Computed values

Calculations on Nb3Mo2Ru (Cmmm) with HISS yield a computed band gap of 0.00 eV.
With TM, we obtain for orthorhombic Hf₂TaMoNb₂ (Imma) a computed band gap of 0.00 eV.